Simulation summary

At the r2SCAN meta-GGA level, BGa6Ta10 (P-31m, no. 162) shows a reflectance (450 nm) of 48 %, a reflectance (550 nm) of 54 %, a reflectance (633 nm) of 54 % and a reflectance (650 nm) of 54 %.